Calculated properties

[LDA (VWN)] Ge₂V₂O₅ in P3̄m1: magnetic moment = 0.26 μB/atom
[PBE+D3(BJ)] Ta₄S₃Se₅ in Pm, -1% isotropic strain within the (001) plane (remark: doubtful): density of states within about 0.4 eV of the Fermi level = 0.628 states/eV per atom
[r²SCAN] L10 AuAg, [100] axis strained uniaxially by +2% (remark: doubtful): mean distance to the nearest neighbour = 2.888 Å, shortest distance from Ag to its first shell of neighbours = 2.888 Å, longest distance from Ag to its first shell of neighbours = 2.943 Å
[GGA-PBEsol] PbZrBa₂O₆ in P4/mmm, +1% (110) biaxial strain, out-of-plane dimension fixed (remark: doubtful): hole mass (harmonic mean over directions) = 1.213 m_e
[PW91] GaScN₂ in R3̄m, -1% isotropic strain within the (0001) plane: calculated band gap = 1.46 eV
[GGA-PBEsol] ZrHf₂SiO₈ in Cmmm: hole mass (harmonic mean over directions) = 2.233 m_e
[GGA-PBEsol] Sn₂ZnCdO₆ in R3, -1.5% isotropic strain within the (101̄0) plane: energy relative to the unstrained cell = 4.110 meV/atom, mean in-plane stress, positive in tension = -3.329 GPa
[r²SCAN] Sn₄CoMn in I422 (remark: not the ground state; doubtful): volume = 19.6 Å³/atom